Calculated properties

Calculations on CoCp(CO)2 adsorbed on bare Pd(111) (coverage 0.95 per nm², intact) with r2SCAN+rVV10 yield a min. d(Co–Pd), adsorbate Co to surface Pd of 2.76 Å, a min. d(C–Pd), adsorbate C to surface Pd of 1.98 Å, a largest change in d(Co–C) from the free to the adsorbed molecule of 0.131 Å, a largest change in d(C–O) from the free to the adsorbed molecule of 0.025 Å and a largest Δr(C–C) upon adsorption of 0.018 Å.